First-principles data

DFT-PBE gives Ti2GeO6 (C2) a highest zone-centre vibration of the computed cell of 926.5 cm⁻¹ and an energy of mixing from GeO2 and TiO2 in the P3221 structure of -0.674 meV/atom.
PET-OMat-S (machine-learned potential) gives Ta3Hf4TiSi8 (Pmm2) a highest zone-centre vibration of the computed cell of 374.0 cm⁻¹.
PET-MAD-S 1.6 (machine-learned potential) gives ordered Zn0.5Cd0.5Se0.5Te0.5 (Cm) a highest zone-centre vibration of the computed cell of 207.1 cm⁻¹ and an energy of mixing from Cd2SeTe and Zn2SeTe in the P3m1 structure of 17.71 meV/atom.
PET-OMat-S (machine-learned potential) gives ordered Sc0.75Al0.25N (Pm-3m) a highest zone-centre vibration of the computed cell of 551.1 cm⁻¹ and an energy of mixing from ScN and AlN in the Fm-3m structure of 125.1 meV/atom.